Calculated properties

transition-state theory on rev-vdW-DF2//r2SCAN+rVV10 gives the reaction O-Si(SiCl3)Cl2* + NH3 → O-SiCl2(NH2)* + SiHCl3 (co-reactant's ligand exchange; following O-H* + Si2Cl6 → O-Si(SiCl3)Cl2* + HCl; the grafted Si is bonded to one O of the surface; SiCl3 = trichlorosilyl) on α-cristobalite SiO2(101) with 4.9 single silanols per nm² (1.63 nm² cell) (remark: r2SCAN+rVV10 missed its lab check on barriers) a log10 reaction rate (s⁻¹ per free site, from the gas, 1 Torr, 100 °C) of -5.4, a log10 reaction rate (s⁻¹ per free site, from the gas, 1 Torr, 200 °C) of -4.0, a log10 reaction rate (s⁻¹ per free site, from the gas, 1 Torr, 300 °C) of -3.1, a log10 reaction rate (s⁻¹ per free site, from the gas, 1 Torr, 400 °C) of -2.5, a lg(k/s⁻¹) for passage over the barrier from the adsorbed state at 100 °C of -0.9 and a lg(k/s⁻¹) for passage over the barrier from the adsorbed state at 200 °C of 2.0.